Simulation summary

## Li3LaP2 (P-3m1), face: (0 0 1)
a learned potential, on slabs that it relaxed and DFT didn't results
mean surface energy of the equilibrium shape, from slabs that a learned potential relaxed and DFT didn't: 0.79 J/m²
share of the equilibrium shape on its main form of face, from slabs that a learned potential relaxed and DFT didn't: 75 %
flatness of the equilibrium shape, from slabs that a learned potential relaxed and DFT didn't: 1.19
elongation of the equilibrium shape, from slabs that a learned potential relaxed and DFT didn't: 1
sphericity of the equilibrium shape, from slabs that a learned potential relaxed and DFT didn't: 0.86
share of the equilibrium shape on {001}, from slabs that a learned potential relaxed and DFT didn't: 21 %